Calculations on AB-type thermal ALD of Rh on Rh(211) (A = [RhCl(CO)2]2, B = SiH4) (doses: 10 Pa for 2 s then 100 Pa for 10 s, with 5 s purges) with a mean-field microkinetic model on optB88-vdW//rev-vdW-DF2 (worse than guessing on published processes) (remark: this model missed its lab check; every site acts as a step edge in the model; the model has no sink for the precursor's carbon, so any that stays limits growth; some by-products' volatility is assumed; saturation is unsure, as dense layers rebuild the surface; unlimited, CVD-like growth from an endless supply of gas) yield a net Rh growth per cycle (200 °C) of 65 atoms/nm², a net Rh growth per cycle (300 °C) of 230 atoms/nm² and a net Rh growth per cycle (400 °C) of 5800 atoms/nm².